tetragonal SrLaAlTiO₆ in P4bm, ion: H, by: interstitial, directions: 1 by r2SCAN (on a learned potential's structures, which DFT didn't relax again where its forces were small, with any size correction from that potential's own relaxations) => interstitial H migration barrier along the lowest-energy path 0.32 eV
tetragonal CsSc₃RuRhSn in I4/mmm by r²SCAN => ΔE_f -0.64 eV atom⁻¹
PrLuO2I2 in P4mm by r²SCAN => shear elastic modulus 18 GPa, modulus of elasticity 44 GPa
tetragonal IrIn₃ in P4₂/mnm by r²SCAN => shear elastic modulus 53 GPa, modulus of elasticity 134 GPa
tetragonal Ti₅Pd₂₅Te₈ in I4/m by r²SCAN => volume 20.5 Å³ per atom
hexagonal Hf₅Sn₄ in P6₃/mcm by r²SCAN => volume 21.6 Å³ per atom
(100) cubic Mg₆GeO₈ surface in Fm3̄m by r²SCAN => surface energy σ 1.06 J/m²
Mg2SnI6 in P-31m by r2SCAN+rVV10 => density 4.65 g/cm3, energy relative to competing phases 12 meV per atom, energy of cohesion 2.73 eV atom⁻¹